We ran derived from displacements and Berry phases for the dielectric response (r2SCAN) on FeAs2S4 [Pnma, orthorhombic] and found that its lowest IR-active phonon frequency is 51 cm⁻¹. When Mg4Ga2N [I4_1/amd, tetragonal] is calculated with DFT (r2SCAN), the bulk elastic modulus is 74 GPa. When V3C2 [R-3m, rhombohedral] is calculated with DFT (r2SCAN), the magnetic moment is 0.00 μB/atom. We ran DFT (r2SCAN) on the (110) surface plane of SrW2O6 [Pnma, orthorhombic] and found that its WF is 3.66 eV. We ran DFT (r2SCAN) on the (110) surface plane of YZr3Ir2 [Fd-3m, cubic] and found that its surface energy γ is 1.53 J m-2. When molybdenum(IV) selenide (MoSe2) [R3m, rhombohedral] is calculated with phonons at Γ and the response to a field (r2SCAN+rVV10), the static dielectric constant used in AMSET is 13.3 and the effective energy of the polar optical phonons is 38 meV. We ran derived from AMSET without the carriers' screening of phonons (r2SCAN's bands fitted to HSE06's, with spin-orbit coupling), and from the phonons' Boltzmann equation (r2SCAN+rVV10) on Al2GeTe [I-42d] and found that its dimensionless figure of merit at 600 K, optimised over electron concentration, with the phonon thermal conductivity scaled from 300 K is 0.152. When Ru2FeSi [Fm-3m] is calculated with DFT (PBEsol), the shear modulus is 132 GPa and the Young modulus is 340 GPa.